Computed values

When a Si dangling bond back-bonded to three O atoms near the interface of SiO2 on Si0.5Ge0.5(001) strained to Si (3.6 Å into the amorphous SiO2 from interface 2, total charge 0, reaction: Si• + H2S → Si-SH + H) is calculated with HISS (remark: one path at one site in one model; not checked against measurements), the initial-state energy relative to the isolated neutral dangling bond and gas-phase H2S is 0.07 eV, the ETS relative to neutral DB + H2S(g) is 0.28 eV and the final-state energy, EFS, with the bare neutral dangling bond and H2S in the gas phase as the energy zero is 0.12 eV.